Calculated properties

Calculations on mullite-type PbAlO4B with r2SCANh yield an E_f of -2.55 eV per atom.
Calculations on defect chalcopyrite Ga2HgS4 with r2SCAN+rVV10 yield an E_f of -0.68 eV per atom.